Q: What does r2SCAN give for Cl at an interstitial site (Cl_i) in IrO2 in P4_2/mnm (most stable site, Cl takes a site of O and pushes that atom out, Cl next to 3 Ir and 2 O, host O displaced off the lattice sites)?
A: The d_min(Cl-Ir) is 2.16 Å, the d_min(Cl-O) is 2.69 Å and the distance from Cl to the nearest ideal O lattice site (vacant) is 0.01 Å.